{"formula": "tetragonal ordered HfRhAs₀.₅P₀.₅", "sg": "P4̄m2, No. 115", "xc": "PBEsol", "elastic modulus C13 [GPa]": 144.6, "elastic modulus C33 [GPa]": 231.2, "elastic modulus C44 [GPa]": 74.56, "Poisson's ratio (Voigt–Reuss–Hill average)": 0.345, "polycrystalline longitudinal sound velocity [km s⁻¹]": 4.910, "aggregate shear-wave velocity VS [km s⁻¹]": 2.390}
{"formula": "tetragonal ordered CaCuSb₀.₂₅As₀.₇₅", "sg": "I4mm, No. 107", "xc": "LDA", "cell volume per atom [Å3/atom]": 19.1}
{"formula": "triclinic ordered Sr₃Al₂As₂.₅P₁.₅", "sg": "P1, No. 1", "xc": "LDA", "theoretical energy gap [eV]": 1.14}
{"formula": "cubic Hg₃PbS₄", "sg": "P4̄3m, No. 215", "xc": "PET-OMAD-S (machine-learned potential)", "bulk modulus K [GPa]": 54}